MnRu$_{3}$Ir$_{12}$ intermetallic in #123, 99Ru Mössbauer spectroscopy by r2SCAN -> site-averaged isomer shift δ$_{IS}$ (rel. to Ru metal) -0.19 mm/s
Sc$_{2}$MgAl intermetallic in #123 by r2SCAN -> imaginary dielectric function ε$_{2}$ (interband only) at 3 eV 9.0, imaginary dielectric function ε$_{2}$ (interband only) at 5 eV 7.7
ZrCo$_{4}$Pd intermetallic in #216 by r2SCAN -> V/N 13.1 A^3/atom
HfTa5C5 in C2/m by r2SCAN -> imaginary dielectric function ε$_{2}$ (interband only) at 0.5 eV 55, imaginary dielectric function ε$_{2}$ (interband only) at 0.75 eV 38, imaginary dielectric function ε$_{2}$ (interband only) at 1 eV 30, imaginary dielectric function ε$_{2}$ (interband only) at 1.25 eV 24, imaginary dielectric function ε$_{2}$ (interband only) at 1.5 eV 22, imaginary dielectric function ε$_{2}$ (interband only) at 2 eV 18